formula & symmetry & functional & ΔH$_{f}$ [eV atom⁻¹] \\
\hline
Mn$_{2}$Ir & Cmcm & r2SCAN & -0.41 \\